Calculated properties

Formula & Symmetry & Theory & Remark & Energy relative to the F-43m order [meV/atom] \\
\hline
LiZnN & P4$_{2}$/mmc & LDA & - & 109.9 \\
ZrNF & P4/nmm & PBEsol & - & -142.4 \\
NaAgO & P4/nmm & PBE+D3(BJ) & doubtful: it includes the strain energy of another functional's geometry & -28.62 \\
ScAuGe & P4$_{2}$/mmc & PET-OMat-S (machine-learned potential) & - & 292.3 \\